{"compound": "V12MoW", "space_group": "P-1", "method": "r²SCAN", "average DOS within approximately ±0.4 eV of the Fermi level [states/eV per atom]": 1.381, "mixing enthalpy with respect to C2/m V6Mo and C2/m V6W [meV atom⁻¹]": 0.247}
{"compound": "Hf2GaC", "space_group": "P63/mmc", "system": "In substituting for Ga, 1 in 8", "method": "r²SCAN", "average DOS within approximately ±0.4 eV of the Fermi level [states/eV per atom]": 0.280}
{"compound": "monoclinic Au18PtPd14", "space_group": "C2/m", "method": "GGA-PBEsol", "average DOS within approximately ±0.4 eV of the Fermi level [states/eV per atom]": 0.795}
{"compound": "monoclinic TaZr3Se7Te", "space_group": "Cm", "system": "neutral zirconium self-interstitial, simulation box of 36 atoms", "method": "r²SCAN", "average DOS within approximately ±0.4 eV of the Fermi level [states/eV per atom]": 0.310}
{"compound": "tetragonal AgAuPdSc", "space_group": "I-4m2", "system": "neutral silver monovacancy, simulation box of 32 atoms", "method": "r²SCAN+SOC", "average DOS within approximately ±0.4 eV of the Fermi level [states/eV per atom]": 0.421}
{"compound": "trigonal TaTiC", "space_group": "P3m1", "system": "neutral titanium-on-tantalum antisite, simulation box of 27 atoms", "method": "rev-vdW-DF2", "average DOS within approximately ±0.4 eV of the Fermi level [states/eV per atom]": 0.763}
{"compound": "Ti7As2S2", "space_group": "Imm2", "system": "neutral S vacancy, 33-atom cell", "method": "r²SCAN+SOC", "average DOS within approximately ±0.4 eV of the Fermi level [states/eV per atom]": 0.721}
{"compound": "rhombohedral Nb4Ta3C7", "space_group": "R-3m", "system": "phosphorus substituting for carbon (site 2 of 4), doped with 14.3% phosphorus", "method": "GGA-PBEsol", "average DOS within approximately ±0.4 eV of the Fermi level [states/eV per atom]": 0.369}
{"compound": "hexagonal IrMg3Ca2", "space_group": "P63/mmc", "system": "lanthanum substituting for calcium, 1 out of 12", "method": "HSE", "average DOS within approximately ±0.4 eV of the Fermi level [states/eV per atom]": 0.501}
{"compound": "hexagonal Pd6ZrSi4", "space_group": "P-6m2", "system": "cadmium substituting for palladium (11-fold site), 1 out of 36", "method": "r²SCAN", "average DOS within approximately ±0.4 eV of the Fermi level [states/eV per atom]": 0.370}
{"compound": "rhombohedral NiLaO3", "system": "germanium substituting for nickel, 1 out of 8", "method": "r²SCAN", "average DOS within approximately ±0.4 eV of the Fermi level [states/eV per atom]": 0.248}
{"compound": "hexagonal NiCo3", "space_group": "P63/mmc", "system": "tungsten substituting for nickel, 1 out of 6", "method": "HSE", "remark": "doubtful: the cells may be in different spin or electronic states, so their differences needn't come from the stated change", "average DOS within approximately ±0.4 eV of the Fermi level [states/eV per atom]": 0.324, "spin polarisation near the Fermi level [%]": -29.27, "net spin magnetization integrated over the cell [μB]": 36.28, "maximum local spin moment [μB]": 2.101}
{"compound": "rhombohedral AlZn8Pt6", "space_group": "R-3", "method": "GGA-PBEsol", "average DOS within approximately ±0.4 eV of the Fermi level [states/eV per atom]": 0.377, "G_VRH [GPa]": 33.37, "Young's modulus (Voigt–Reuss–Hill average) [GPa]": 93.13, "elastic constant C11 [GPa]": 199.0, "elastic constant C12 [GPa]": 122.9, "elastic constant C13 [GPa]": 107.9}
{"compound": "trigonal RhRb2F6", "space_group": "P-3m1", "system": "neutral rubidium monovacancy, simulation box of 27 atoms", "method": "GGA-PBEsol", "average DOS within approximately ±0.4 eV of the Fermi level [states/eV per atom]": 0.539, "spin polarisation near the Fermi level [%]": -75.74, "net spin magnetization integrated over the cell [μB]": 4, "maximum local spin moment [μB]": 0.745}
{"compound": "trirutile V2WO6", "system": "tantalum substituting for tungsten, 1 out of 4", "method": "GGA-PBEsol", "average DOS within approximately ±0.4 eV of the Fermi level [states/eV per atom]": 0.539, "spin polarisation near the Fermi level [%]": 60.02, "net spin magnetization integrated over the cell [μB]": 14.28, "maximum local spin moment [μB]": 1.308}
{"compound": "rhombohedral CuAu3Mg4", "space_group": "R-3m", "system": "platinum substituting for gold (14-fold site), 1 out of 12", "method": "OFR2", "average DOS within approximately ±0.4 eV of the Fermi level [states/eV per atom]": 0.281}
{"compound": "orthorhombic ZnCu14Ge", "space_group": "Amm2", "method": "r²SCAN+D3(BJ)-ATM+SOC", "average DOS within approximately ±0.4 eV of the Fermi level [states/eV per atom]": 0.296}
{"compound": "trigonal Zn3Cu2PtHf3", "space_group": "P31m", "method": "r²SCAN+D3(BJ)", "average DOS within approximately ±0.4 eV of the Fermi level [states/eV per atom]": 0.647}
{"compound": "Heusler TiCo2Al", "space_group": "Fm-3m", "system": "Ta substituting for Ti, 1 in 8", "method": "GGA-PBEsol", "average DOS within approximately ±0.4 eV of the Fermi level [states/eV per atom]": 0.578, "spin polarisation near the Fermi level [%]": 37.42, "net spin magnetization integrated over the cell [μB]": 8.781, "maximum local spin moment [μB]": 0.637}
{"compound": "hexagonal SnTi2", "space_group": "P63/mmc", "system": "iron substituting for tin, 1 out of 12", "method": "SG4", "average DOS within approximately ±0.4 eV of the Fermi level [states/eV per atom]": 1.054}
{"compound": "tetragonal PdRuLaSi2", "space_group": "I-4m2", "system": "zirconium substituting for lanthanum, 1 out of 9", "method": "GGA-PBEsol", "average DOS within approximately ±0.4 eV of the Fermi level [states/eV per atom]": 0.533}
{"compound": "orthorhombic ZnCu2Y", "space_group": "Pnma", "method": "r²SCAN+D3(BJ)", "average DOS within approximately ±0.4 eV of the Fermi level [states/eV per atom]": 0.489}
{"compound": "tetragonal Al7AuLa2", "space_group": "P4mm", "method": "DFT-LDA", "average DOS within approximately ±0.4 eV of the Fermi level [states/eV per atom]": 0.411}
{"compound": "rhombohedral Pd4Mg3Sb", "space_group": "R-3m", "system": "neutral antimony monovacancy, simulation box of 32 atoms", "method": "r²SCAN+D3(BJ)-ATM", "average DOS within approximately ±0.4 eV of the Fermi level [states/eV per atom]": 0.359}